DFT results

Crystal, Symmetry, Case, Theory, Lowest optical phonon at the zone centre (negative if imaginary) [cm⁻¹]
TaNb2Mo5, I4/mmm, -1.5% biaxial strain in the (001) plane, DFT (r2SCAN), 132.6
KVTe3, C222_1, -, DFT (r2SCAN), 18.52